Computed values

With r²SCAN, we obtain for tetragonal Nb4Rh5In [No. 123] a resistivity times mean free path along worst axis of 10.9 ×10⁻¹⁶ Ω m². With r²SCAN, we obtain for tetragonal VIrAl2 [No. 123] an electrons per atom (filled shells, V 3d) of 4.0, a band centre from the Fermi level (filled shells, V 3d) of -1.69 eV, an electrons per atom (filled shells, Ir 5d) of 8.2, a band centre from the Fermi level (filled shells, Ir 5d) of -3.90 eV, an electrons per atom (filled shells, Al 3p) of 2.2 and a band centre from the Fermi level (filled shells, Al 3p) of -4.44 eV. With HSE06, we obtain for orthorhombic CsNa2Cl3 [No. 71] a theoretical band gap of 6.2 eV. With r²SCAN, we obtain for trigonal Ba2(OH)2ICl [No. 156] a mean Bader basin volume (Ba) of 27.2 Å³, a mean Bader basin volume (O) of 20.0 Å³, a mean Bader basin volume (H) of 3.5 Å³, a mean Bader basin volume (I) of 52.6 Å³ and a mean Bader basin volume (Cl) of 36.9 Å³. Calculations on tetragonal La2MgIn5 [No. 139] with r²SCAN yield a mean Bader basin volume (La) of 24.6 Å³, a mean Bader basin volume (Mg) of 12.0 Å³ and a mean Bader basin volume (In) of 30.7 Å³. With r²SCAN, we obtain for monoclinic NiCoP2S6 [No. 5] a Curie Weiss temperature of -144 K. Calculations on KPuO(AsO4) [C2/c] with r2SCAN+U yield a magnetisation of 0.36 T. Calculations on monoclinic Cu2MoO4(SeO3) [No. 14] with r2SCAN+rVV10 yield an elastic constant (C44) of 44.3 GPa, an elastic constant (C55) of 27.8 GPa, an elastic constant (C66) of 16.0 GPa, an elastic constant (C15) of -7.4 GPa, an elastic constant (C25) of -6.1 GPa and an elastic constant (C35) of -33.4 GPa. With r²SCAN, we obtain for monoclinic WMn3B4 [No. 6] a states at the Fermi level per eV per atom of its element (W 5d) of 0.33, a states at the Fermi level per eV per atom of its element (Mn 3d) of 0.40 and a states at the Fermi level per eV per atom of its element (B 2p) of 0.067. Calculations on monoclinic MnIn2Zr2S6 [No. 12] with r2SCAN shifted to the HSE06 gap yield a refractive index at 589 nm (along b) of 3.68, a refractive index at 589 nm (at 7° from a) of 3.76 and a refractive index at 589 nm (nearly perpendicular to the ab plane) of 4.26. Calculations on hexagonal SrRh [No. 194] with r²SCAN yield a states at the Fermi level of 0.35 per eV per atom. Calculations on cubic PdAgAuBi [No. 216] with r²SCAN yield a plasma frequency of 5.48 eV, a rms Fermi velocity of 10.6 ×10⁵ m/s and a resistivity times mean free path of 17.3 ×10⁻¹⁶ Ω m². Calculations on NaNd3GeS7 [P63] with r²SCAN (remark: 4f levels left out) yield a gap slope with pressure of -20.6 meV/GPa, a theoretical gap slope with log volume of 1.39 eV, a theoretical least direct gap slope with log volume of 0.88 eV and a hydrostatic bulk modulus of 67.4 GPa. With r²SCAN, we obtain for CuMgF4 [I4/mcm] a gap slope with pressure of 0.4 meV/GPa, a theoretical gap slope with log volume of -0.05 eV, a theoretical least direct gap slope with log volume of -0.03 eV, a log moment slope with log volume of 0.05 and a hydrostatic bulk modulus of 111 GPa. With r²SCAN, we obtain for orthorhombic BaAgZn2 [No. 59] a colour CIELAB (L*) of 83, a colour CIELAB (a*) of -3, a colour CIELAB (b*) of 12 and a colour CIELAB (C*) of 12. Calculations on orthorhombic Rb3Eu(BO3)2 [No. 58] with r²SCAN yield an electrons per atom (filled shells, Rb 4p) of 5.9, a band centre from the valence band top (filled shells, Rb 4p) of -9.84 eV, an electrons per atom (filled shells, Eu 5d) of 1.3, a band centre from the valence band top (filled shells, Eu 5d) of -3.39 eV, an electrons per atom (filled shells, Eu 4f) of 6.2 and a band centre from the valence band top (filled shells, Eu 4f) of -1.07 eV. Calculations on Cs3La2TbS6 [C2/m] with r2SCAN+rVV10 yield an electron mass (along b) of 0.53 m_e, an electron mass (at 8° from a) of 0.54 m_e and an electron mass (at 8° from the normal to the ab plane) of 0.60 m_e. Calculations on monoclinic La3IrC4 [No. 12] with r²SCAN yield a permittivity at 633 nm (ε1) of -1.6 and a permittivity at 633 nm (ε2) of 9.2. Calculations on Y2HfZrAs4 [P2/m] with r²SCAN yield a permittivity at 633 nm (ε1) of 6.4 and a permittivity at 633 nm (ε2) of 8.0. Calculations on LaPtAs [P63/mmc] with r²SCAN yield a mean Bader charge (La) of 1.70 e, a mean Bader charge (Pt) of -1.03 e and a mean Bader charge (As) of -0.67 e. Calculations on monoclinic Ag2Ga3Al4 [No. 12] with r²SCAN yield a permittivity at 633 nm (ε1) of -35 and a permittivity at 633 nm (ε2) of 26. With r²SCAN, we obtain for monoclinic ZnMoO4·H2O [No. 15] an electrons per atom (filled shells, H 1s) of 0.3 and a band centre from the valence band top (filled shells, H 1s) of -7.18 eV. With r2SCAN+U, we obtain for trigonal Sr3Fe2RhO9 [No. 164] a mean Bader basin volume (Sr) of 15.8 Å³, a mean Bader basin volume (Fe) of 7.2 Å³, a mean Bader basin volume (Rh) of 9.4 Å³ and a mean Bader basin volume (O) of 12.4 Å³. With r2SCAN+rVV10, we obtain for Pd5InSe2 [I4/mmm] a nearest neighbours (Pd–Se) of 2.48 Å and a nearest neighbours (Pd–In) of 2.82 Å.